When the (100) surface of La5IrGa2 (Pbam) (15.8 Å thin film) is calculated with HSE12s (remark: doubtful: it includes the strain energy of another functional's geometry), the γ_surf is 0.72 J/m^2.

We ran GGA-PBEsol on the (11-20) surface of MgPbSSe (P-6m2) (6.0 Å thin film) and found that its γ_surf is 0.59 J/m^2.

We ran GGA-PBEsol on the (110) surface of Ag3Cu2 (P4mm) (4.0 Å thin film) and found that its γ_surf is 1.28 J/m^2.

When the (100) surface of Zn6S5Te (C2) (11.6 Å thin film) is calculated with HISS (remark: doubtful: it includes the strain energy of another functional's geometry), the γ_surf is 0.50 J/m^2.

We ran GGA-PBEsol on the (001) surface of YZr4N4 (I4/m) (9.1 Å thin film) and found that its γ_surf is 1.61 J/m^2.

We ran SCAN+rVV10 on the (100) surface of Ti3AuAl2 (Cmmm) (7.8 Å thin film) (remark: doubtful: it includes the strain energy of another functional's geometry) and found that its γ_surf is 2.06 J/m^2.

We ran HISS on the (101) surface of ordered In0.5Ga0.5Te (I4/mcm) (7.8 Å thin film) (remark: doubtful: it includes the strain energy of another functional's geometry) and found that its γ_surf is 0.35 J/m^2.

We ran HSE on the (001) surface of CrP4 (C2/c) (5.3 Å thin film) (remark: doubtful: it includes the strain energy of another functional's geometry) and found that its γ_surf is 1.22 J/m^2.

We ran AM05 on the (10-10) surface of V2ZnN (P63/mmc) (7.4 Å thin film) (remark: doubtful: it includes the strain energy of another functional's geometry) and found that its γ_surf is 2.95 J/m^2.

We ran PET-OMat-S (machine-learned potential) on the (100) surface of BaMgSnAs2 (Cmc21) (9.1 Å thin film) and found that its γ_surf is 0.47 J/m^2.

When the (010) surface of Cu2SiSe3 (Imm2) (11.5 Å thin film) is calculated with vdW-DF3-opt1 (remark: doubtful: it includes the strain energy of another functional's geometry), the γ_surf is 0.40 J/m^2.

When the (11-20) surface of KLiPdCl6 (P312) (6.3 Å thin film) is calculated with GGA-PBEsol, the γ_surf is 0.17 J/m^2.